Calculated properties

- (10-10) face of AlN whose topmost Al atoms each carry one OH and whose topmost N atoms each carry one H, band of the O-H stretch of weakly hydrogen-bonded OH bonded to Al (4 modes per cell) at the reacting site before the step O-H* + MoO2Cl2 → O-MoO2Cl* + HCl, cell area 0.9 nm²: GGA-PBEsol (remark: not checked against measurements; rough, from few k-points) total in-plane IR intensity per cell (both components added) 690 km/mol
- clean Si(001)-2×1, band of the Si-Si stretch of SiH bonded to two Cl and Si (mixed with the symmetric Si-Cl stretch of Cl bonded to Si; motion of the slab's own bonds; one mode per cell) at the reacting site after the step SiH2Cl2(g) → SiHCl2* + H* (at the two atoms of one dimer (bare Si and bare Si)), 2.4 nm² cell: GGA-PBEsol (remark: not checked against measurements; the product may have lower forms; rough, from few k-points) total in-plane IR intensity per cell (both components added) 2.3 km/mol
- alpha-cristobalite SiO2 (101) surface carrying 4.9 × 10¹⁴ single silanols/cm², band of the O-H stretch of weakly hydrogen-bonded OH bonded to Si (the higher in wavenumber of 2 such; one mode per cell) at the reacting site after the step O-SiMe3* + BCl3 → O-BCl2* + SiMe3Cl (earlier: SiMe3(NMe2) binds at O-H and loses NMe2 as HNMe2), cell area 1.6 nm²: rev-vdW-DF2 (remark: not checked against measurements; the product may have lower forms) IR band intensity per simulation cell (electric field along the surface normal) 43 km/mol
- Ir(111) (clean), band of the rock of CH3 bonded to Pt (mixed with the bend of CH bonded to two C and Pt; 5 modes per cell) at the reacting site after the step Pt(MeCp)Me3 → Pt(MeCp)Me2* + Me*, cell area 1.0 nm²: rev-vdW-DF2 (remark: not checked against measurements; other bonds also changed, which the equation doesn't show; the product may have lower forms) IR band intensity per simulation cell (electric field along the surface normal) 12 km/mol